Within r²SCAN+rVV10, triclinic C13H4F5N (space group P-1) is found to have a ΔE(VB1–VB2) of 0.10 eV. cubic Au1 Ba2 Lu1 O6 (space group Fm-3m) was studied in DFT-r2SCAN, where its ΔE(VB1–VB2) equals 0.00 eV. C2H10Cr2N2O7 (space group C2/c) was studied in r²SCAN+U+rVV10, where its ΔE(VB1–VB2) equals 0.00 eV. Within r²SCAN+rVV10, triclinic C14H12N2O3 (space group P-1) is found to have a ΔE(VB1–VB2) of 0.01 eV. Within r²SCAN+rVV10, monoclinic Ba3 Cu2 K2 S10 Sb2 (space group C2/m) is found to have a ΔE(VB1–VB2) of 0.14 eV. C18H20N4O8 (space group P-1) was studied in r²SCAN+rVV10, where its ΔE(VB1–VB2) equals 0.16 eV. rhombohedral Na4 Sc3 Se8 Y1 (space group R-3m) was studied in DFT-r2SCAN, where its ΔE(VB1–VB2) equals 0.00 eV. orthorhombic Cu1 K1 S1 (space group Pnma) was studied in r²SCAN+rVV10, where its ΔE(VB1–VB2) equals 0.00 eV. rhombohedral Ac1 Ga2 O6 Sc1 (space group R-3) was studied in DFT-r2SCAN, where its ΔE(VB1–VB2) equals 0.04 eV. Within r²SCAN+rVV10, monoclinic Mg1 S6 Sn2 Tl2 (space group C2/m) is found to have a ΔE(VB1–VB2) of 0.72 eV. Within DFT-r2SCAN, orthorhombic Nd3 O7 Ta1 (space group Cmcm) is found to have a ΔE(VB1–VB2) of 0.03 eV. Within DFT-r2SCAN, orthorhombic As1 In1 O4 (space group Cmcm) is found to have a ΔE(VB1–VB2) of 0.26 eV. Within DFT-r2SCAN, trigonal F6 Na2 Se1 (space group P-31m) is found to have a ΔE(VB1–VB2) of 2.06 eV. tetragonal Ag2 Al1 Sb1 Te4 (space group I-4) was studied in r²SCAN+rVV10, where its ΔE(VB1–VB2) equals 0.79 eV. orthorhombic Cd3 Mg1 O4 (space group Pmmm) was studied in DFT-r2SCAN, where its ΔE(VB1–VB2) equals 0.02 eV. monoclinic Dy1 K2 Se4 Tb1 (space group P2/m) was studied in r²SCAN+rVV10, where its ΔE(VB1–VB2) equals 0.00 eV. tetragonal O1 P1 Sb1 Sr4 (space group I4mm) was studied in r²SCAN+rVV10, where its ΔE(VB1–VB2) equals 0.00 eV. Within r²SCAN+rVV10, triclinic C28H28CdCl2N8 (space group P-1) is found to have a ΔE(VB1–VB2) of 0.11 eV. trigonal As2 Li2 Th1 (space group P-3m1) was studied in DFT-r2SCAN, where its ΔE(VB1–VB2) equals 0.00 eV. Within r²SCAN+rVV10, monoclinic B1 Ba1 Bi1 Se4 (space group C2/m) is found to have a ΔE(VB1–VB2) of 0.40 eV. monoclinic C20H14Cl2 (space group P21/c) was studied in r²SCAN+rVV10, where its ΔE(VB1–VB2) equals 0.03 eV. cubic Ba2 Nb1 O6 Tm1 (space group Fm-3m) was studied in DFT-r2SCAN, where its ΔE(VB1–VB2) equals 0.00 eV. monoclinic Li3 O6 Rh2 Sc1 (space group C2/m) was studied in DFT-r2SCAN, where its ΔE(VB1–VB2) equals 0.20 eV. Within DFT-r2SCAN, tetragonal F8 In1 Pa1 Tl2 (space group I-4m2) is found to have a ΔE(VB1–VB2) of 1.13 eV.